{"formula": "F5MnTl2", "sg": "P4/mmm", "xc": "SOGGA11", "density of states within about 0.2 eV of the Fermi level [states/eV per atom]": 0.194, "spin polarisation near the Fermi level [%]": 100, "largest spin moment on one atom [μB]": 3.638}
{"formula": "Co7Mo6", "sg": "R-3m", "case": "4.5 GPa", "xc": "N12", "density of states within about 0.4 eV of the Fermi level [states/eV per atom]": 1.215, "spin polarisation near the Fermi level [%]": -4.39, "largest spin moment on one atom [μB]": 0.794}
{"formula": "F4KO2OsRb", "sg": "Cm", "case": "4 GPa", "xc": "HSE06", "lattice constant a [Å]": 9.725, "lattice constant b [Å]": 5.930, "lattice constant c [Å]": 4.577, "density [g/cm³]": 5.321, "mean distance to the nearest neighbour [Å]": 2.074, "shortest distance from K to its first shell of neighbours [Å]": 2.776}
{"formula": "SrCaY4O8", "sg": "F-43m", "case": "-0.8% biaxial strain in the (001) plane", "xc": "mBJ", "calculated band gap [eV]": 5.56}
{"formula": "Ge2PbSn", "sg": "Cc", "xc": "PBEsol", "volume [Å³/atom]": 29.8}
{"formula": "Fe4InTi", "sg": "F-43m", "xc": "r2SCAN", "remark": "doubtful", "elastic constant C44 [GPa]": 93.66, "largest spin moment on one atom [μB]": 2.493, "orbital moment of the most magnetic element [μB]": 0.042, "Poisson's ratio (Hill average)": 0.229, "longitudinal speed of sound in a polycrystal [km/s]": 5.436, "transverse speed of sound in a polycrystal [km/s]": 3.222}
{"formula": "O8Pt3", "sg": "R-3", "case": "+1% biaxial strain parallel to (0001)", "xc": "LDA", "volume [Å³/atom]": 10.3}
{"formula": "AsHg3I3", "sg": "Pm", "xc": "PET-OMAD-S (machine-learned potential)", "remark": "without LO-TO splitting", "highest zone-center phonon [cm-1]": 221}
{"formula": "BrCa2FeO3", "sg": "P4/nmm", "xc": "HSE06+D3(BJ)", "remark": "not the ground state", "formation energy [eV/atom]": -2.53}
{"formula": "Ba2CdWO6", "sg": "Fm-3m", "case": "on the lattice of Ba2MnWO6", "xc": "r2SCAN", "calculated band gap [eV]": 3.41}
{"formula": "Cs2Sb2Se3Te", "sg": "P1", "xc": "PBEsol", "formation energy [eV/atom]": -0.62}
{"formula": "Co5Ir", "sg": "P4/mmm", "xc": "MACE-MPA-0 (machine-learned potential)", "volume [Å³/atom]": 11.7}